Simulation summary

When C14 TiCr₂ is calculated with BLYP, the site-resolved spin magnetic moment of Ti is 0.00 Bohr magnetons and the site-resolved spin magnetic moment of Cr is 0.00 Bohr magnetons.

We ran r2SCANh on As2 Na2 O1 Ti2 (I4/mmm) and found that its site-resolved spin magnetic moment of Ti is 0.56 Bohr magnetons.